First-principles data

DFT-r2SCAN predicts that the (311) surface of normal spinel manganese gallate (remark: may be polar) has a surface energy σ of 1.5 J m⁻².
r2SCAN+rVV10 gives K<sub>2</sub>NaInSb<sub>2</sub> in Cmce a net magnetic moment μ of 0.0 μB per atom.
r2SCAN+D4 gives Sc<sub>4</sub>SbTe<sub>3</sub> in I4/mmm a ρ of 5.63 g/cm³, an energy relative to the most stable decomposition products of 51 meV atom⁻¹ and an electronic DOS g(E<sub>F</sub>) of 0.57 per eV per atom.
DFT-r2SCAN gives Cd<sub>2</sub>ZnO<sub>3</sub> in Imm2 a shear modulus G of 22 GPa and an E-modulus of 62 GPa.
DFT-r2SCAN predicts that Fe8Al in I4/mmm has a heat of formation of -0.1 eV atom⁻¹.
r2SCAN, from the Fermi surface gives L11 silver antimony telluride a mean plasma energy ħω_p of 2.39 eV.
r2SCAN+U predicts that NH<sub>4</sub>Cu(HSeO<sub>3</sub>)<sub>2</sub>Cl in Pnma has a heat of formation of -0.8 eV atom⁻¹.
DFT-r2SCAN predicts that face-centered cubic zirconium has an electrical resistivity of a square nanowire 8 nm wide at 300 K (r2SCAN, with any SOC correction) of 39.8 micro-ohm cm, a r2SCAN Drude scattering time τ of electrons at 300 K, including any SOC correction of 3.4 fs, a phonon-limited electrical resistivity at 77 K from the Ziman formula of 6.66 micro-ohm cm, a plasma frequency (r2SCAN, with any SOC correction) of 6.54 eV, a (1/ρ)(dρ/dT) of the phonon-limited resistivity at 300 K in r2SCAN with any SOC correction of 0.348 % per K and a ratio of worst-direction to best-direction resistivity in r2SCAN, after any SOC correction of 1.00.
r2SCAN+rVV10 gives the (001) surface of Mg<sub>2</sub>PtO<sub>4</sub> in Imma a surface energy σ of 1.6 J m⁻².
r2SCAN+rVV10 gives HgCd<sub>3</sub>Te<sub>4</sub> in P-43m a phononic thermal conductivity κ<sub>ph</sub> parallel to the crystallographic a axis at 300 K from the BTE at the r2SCAN level of 1.31 W/(m·K), a κ<sub>L</sub> along b at 300 K (r2SCAN, phonon BTE) of 1.31 W/(m·K), a lattice thermal conductivity along the c axis at 300 K (BTE, r2SCAN) of 1.31 W/(m·K), a Λ at κ<sub>cum</sub>/κ<sub>L</sub> = 0.5 (r2SCAN phonon BTE, 300 K) of 14.9 nm, an isotopically pure average lattice thermal conductivity at 300 K (r2SCAN, BTE) of 1.31 W/(m·K) and a r2SCAN BTE 4ph share of heat-carrying phonon scattering at T = 300 K of 36.1 %.
DFT-r2SCAN predicts that Hf4PdAg in P4/mmm has a ρ of 12.93 g/cm³, an energy relative to the most stable decomposition products of 2 meV atom⁻¹, a cohesive energy of 5.71 eV atom⁻¹ and an electronic DOS g(E<sub>F</sub>) of 0.60 per eV per atom.
r2SCAN+rVV10, with independent particles predicts that Hg<sub>3</sub>Se<sub>2</sub>S in Cc has a 365 nm k value of the film of 1.23 and a refractive index n of the film at 365 nm of 2.35.
DFT-r2SCAN gives ZnBeTe<sub>2</sub> in I-42d a theoretical electronic band gap of 2.4 eV.
a photodiode's simulation (drift-diffusion, with HSE06's gap and AMSET on r2SCAN's bands) gives tin disulfide in I-42d a photodiode 3 dB bandwidth of 5.96 GHz, a η × f<sub>3dB</sub> of 5.96 GHz, a saturation photocurrent per unit area of 431.6 A/cm² and a photodiode quantum efficiency (QE) at 213 nm of 100 %.
DFT-r2SCAN predicts that the (100) surface of ThRhSi<sub>3</sub> in I4mm has a surface energy σ of 1.4 J m⁻².
DFT-r2SCAN gives Fe<sub>6</sub>CoAl in P4/mmm an incompressibility of 174 GPa.